Calculated properties

* reaction Mo(C6H6)2* → Mo(cyclo[CCHCHCHCHCH])(C6H6)* + H* on Si-terminated tetragonal MoSi2(112) precovered with 19.4 Mo per nm², 1.65 nm² cell: harmonic transition-state theory on optB88-vdW//rev-vdW-DF2 (remark: the same calculation in rev-vdW-DF2 missed its lab check on clean surfaces' barriers; the surface itself rearranges; an adsorbed state may be short-lived; the barrier may be far too high, as the path may not begin at the reactant's lowest pose; may be too fast, as any rise to the separated fragments isn't counted) log10 of the forward rate constant in s⁻¹ (200 °C) -2.1, log10 of the forward rate constant in s⁻¹ (300 °C) 0.6, log10 of the forward rate constant in s⁻¹ (400 °C) 2.5
* Ge(100)-(2×1), with one Br on each dimer atom, etch step (*Ge)GeBr3 + HBr(g) → *GeH + GeBr4(g) (HBr breaking the last Ge-Ge back bond; once the site has reacted with 2 Br2), 1.28 nm² cell: rev-vdW-DF2//r2SCAN+rVV10 (remark: r2SCAN+rVV10 missed its lab check on barriers; a barrierless path may exist; a higher saddle may lie on the way; includes the strain of a crowded layer; other bonds change too; the saddle covers only a later part of the step) activation barrier (from the start of the path) 0.84 eV, transition-state energy (relative to the separated reactants) -0.30 eV
* gas-phase reaction MoCp2 + Si(OH)(CH3)(OSiH3)2 → MoH(OSi(CH3)(OSiH3)2)Cp2, second reactant: a molecular model of a silanol beside a methyl; surface modeled: a low-k organosilicate: r2SCAN-D4//ωB97X-D3(BJ) (remark: not checked against measurements) activation enthalpy at 298 K (from separated reactants, singlet path) 3.7 kJ/mol
* a Si vacancy near the interface of SiO2 on 4H-SiC(1-100), 0.2 Å into the 4H-SiC from interface 2, at a site bonded to 3 C + 1 O: DFT (r2SCAN) (remark: one site in one model; a metastable level in HSE06; the defect moves or rebonds away from this site; a broken-symmetry spin state; the same calculation in HSE06 missed its lab check) transition level above valence band of 4H-SiC (0/-1) 1.50 eV